First-principles data

* ordered PtS0.5Te1.5 in C2/m, freestanding sheet, 1-layer slab: rVV10 cleavage energy Ecl 0.39 J/m^2